[PBEsol on HSE06 geometries] diamond cubic Si, substitutional thallium (TlSi), charge 0, spin 1/2, about C3v symmetry, nucleus: Si with 4 Si at 2.35 to 2.36 Å, 3.71 Å from the atom with the most spin, mean of 3 alike (remark: probably depends on the cell's size; the isotropic part lacks core polarization): Fermi-contact hyperfine coupling a for silicon-29 = -6.92 MHz, axial spin-dipolar term b of the ²⁹Si A-tensor (A∥ = a_iso + 2b) = -3.47 MHz
[HSE06] low quartz (SiO2), gold at the silicon position (AuSi), charge 0, spin 1/2, about C1 symmetry, nucleus: Si with 4 O at 1.60 to 1.65 Å, 4.81 Å from the atom with the most spin (remark: the isotropic part lacks core polarization): Fermi-contact hyperfine coupling a for silicon-29 = 14.7 MHz, axial spin-dipolar term b of the ²⁹Si A-tensor (A∥ = a_iso + 2b) = -0.38 MHz
[r2SCAN on HSE06 geometries] 4H-SiC, interstitial cobalt atom (Co(i)), 4H polytype, charge +1, spin 1, about C3v symmetry, nucleus: Si with 4 C at 1.87 to 1.88 Å, 3.96 Å from the atom with the most spin, mean of 3 alike (remark: the isotropic part lacks core polarization): Fermi-contact hyperfine coupling a for silicon-29 = -18.9 MHz, axial spin-dipolar term b of the ²⁹Si A-tensor (A∥ = a_iso + 2b) = -2.12 MHz
[r2SCAN on HSE06 geometries] β-Si3N4 [P63/m], N on Si's site, charge 0, spin 1/2, about C1 symmetry, nucleus: Si with 4 N at 1.71 to 1.77 Å, 2.63 Å from the atom with the most spin (remark: the isotropic part lacks core polarization): Fermi-contact hyperfine coupling a for silicon-29 = -33.0 MHz, axial spin-dipolar term b of the ²⁹Si A-tensor (A∥ = a_iso + 2b) = -2.49 MHz
[HSE06] zinc blende SiGe, silicon vacancy defect neighboring boron at the silicon position (VSi–BSi), an ordered alloy, charge 0, spin 1/2, about Cs symmetry, nucleus: Si with 4 Ge at 2.40 to 2.41 Å, 2.41 Å from the atom with the most spin, mean of 2 alike (remark: the isotropic part lacks core polarization): Fermi-contact hyperfine coupling a for silicon-29 = -10.8 MHz, axial spin-dipolar term b of the ²⁹Si A-tensor (A∥ = a_iso + 2b) = -4.56 MHz